DFT results

At the r²SCAN level, C15 NaPt2 (space group Fd-3m) shows an avg. Bader charge (Na) of 0.83 e and an avg. Bader charge (Pt) of -0.42 e.